Simulation summary

[PBEsol] Ag2ZnCoTeO6 (space group C2): magnetization M = 0.27 μB/atom